hydroxyl-covered monoclinic HfO2(-111) with OH densities of 2.3 nm⁻² (terminal) and 2.3 nm⁻² (bridging), Hf atom (in C2H6HfN; bonded to N, and to 4 O of the surface) of the adsorbed product of the step O-H* + (O)2Hf(NMe2)2* → (O)3Hf(NMe2)* + HNMe2 (earlier: Hf(NMe2)4 binds at O-H and loses NMe2 as HNMe2, then the grafted group loses NMe2 as HNMe2 to another O-H), coverage 0.76 per nm² by HSE06 ΔSCF on r²SCAN+rVV10 geometries (remark: its lab check passed, but had no case like this; its calibration, in a metal, may not carry over; the product may have lower forms; less sure for a transition metal in a compound) -> Hf 4f7/2 binding energy (referenced to the vacuum level of the adsorbate-free surface, calibrated to one measured line) 20.20 eV